Calculated properties

[DFT (PBE)] rock salt hafnium(III) nitride, sulfur substitutional on nitrogen (SN), substituted fraction x = 1/16 (remark: doubtful: it includes the strain energy of another functional's geometry): energy of substitution = 2.94 eV